The (111) surface plane of cesium hexabromotungstate(IV) [Fm-3m] (18.3 Å slab) was studied in DFT-PBEsol, where its surface energy equals 0.08 J/m2.

Within r²SCAN+rVV10, vanadium on the Cr site in Sc₂CrH₆ [Fm-3m] (1 out of 4) is found to have a substitution energy of 0.84 eV.